formula  symmetry  observed  functional  result
Eu3Ga5  Cmcm  -  DFT (r2SCAN)  density 7.18 g/cm³; energy above competing phases -4 meV/atom; cohesive energy 3.21 eV/atom; states at Fermi level 0.54 per eV per atom
Heusler Au2InSc  -  -  DFT (r2SCAN)  density 12.02 g/cm³; energy above competing phases 17 meV/atom; cohesive energy 4.00 eV/atom; states at Fermi level 0.43 per eV per atom
monoclinic NdO3V  P2_1/m  NdO3V (perovskite, Pnma): density 6.868 g/cm³ (from unit-cell volume)  r²SCAN+U  density 6.79 g/cm³; energy above competing phases -106 meV/atom
monoclinic O17Ra8Sb4  Cm  -  DFT (r2SCAN)  density 8.03 g/cm³; energy above competing phases 41 meV/atom; cohesive energy 4.76 eV/atom
triclinic In5Sb3SnTe  P1  -  r²SCAN+rVV10  density 5.60 g/cm³; energy above competing phases 10 meV/atom; cohesive energy 2.96 eV/atom
orthorhombic CaMgSi  Pnma  -  r²SCAN+rVV10  density 2.26 g/cm³; cohesive energy 3.46 eV/atom
monoclinic Al6B4Cu2O17  Cm  -  DFT (r2SCAN)  density 3.16 g/cm³; energy above competing phases 15 meV/atom; cohesive energy 6.24 eV/atom
triclinic Ag3O12V4  P1  -  r²SCAN+U  density 4.91 g/cm³; energy above competing phases 27 meV/atom
cubic W7Zr  Im-3m  -  DFT (r2SCAN)  density 17.44 g/cm³; energy above competing phases 99 meV/atom; cohesive energy 7.63 eV/atom; states at Fermi level 0.36 per eV per atom
tetragonal AlGeLiSe4  I-4  -  r²SCAN+rVV10  density 4.13 g/cm³; energy above competing phases 11 meV/atom; cohesive energy 3.72 eV/atom
monoclinic RuSSb  P2_1/c  density 7.76 g/cm³ (arsenopyrite type, 298 K, X-ray density)  r²SCAN+rVV10  density 7.70 g/cm³; energy above competing phases -36 meV/atom; cohesive energy 4.74 eV/atom
orthorhombic GaNb3Si  Cmmm  -  DFT (r2SCAN)  density 7.67 g/cm³; energy above competing phases 2 meV/atom; cohesive energy 5.97 eV/atom; states at Fermi level 0.35 per eV per atom
Cu5O2(PO4)2  P-1  -  r²SCAN+U+rVV10  density 4.89 g/cm³
orthorhombic GaGe2Na5  Ibam  -  DFT (r2SCAN)  density 3.11 g/cm³; energy above competing phases 96 meV/atom; cohesive energy 2.10 eV/atom; states at Fermi level 0.11 per eV per atom
hexagonal GaNTa2  P6_3/mmc  -  DFT (r2SCAN)  density 13.59 g/cm³; energy above competing phases 132 meV/atom; cohesive energy 6.60 eV/atom; states at Fermi level 0.29 per eV per atom
orthorhombic FeIr6Mn5  Cmmm  -  DFT (r2SCAN)  density 15.19 g/cm³; energy above competing phases 20 meV/atom; cohesive energy 5.70 eV/atom; states at Fermi level 0.57 per eV per atom